Q: What does rev-vdW-DF2 give for monoclinic PtSSe [C2/m]?
A: The theoretical minimum direct energy gap is 0.795 eV.

Task: estimate the HSE06 hybrid DFT result for rhombohedral Na2LaO6I [R-3] (under biaxial strain of -1% in the (11-20) plane).
Answer: theoretical minimum direct energy gap 4.676 eV